Computed values

DFT-r2SCAN predicts that amorphous aluminum lanthanum oxide (Al$_{0.5}$La$_{0.5}$O$_{1.5}$) (remark: a learned potential made the glass) has a static dielectric constant ε$_{0}$ of 17.305.